Al2EuPt (space group R-3m, #166) by HSE12s => calculated band-gap energy 0.00 eV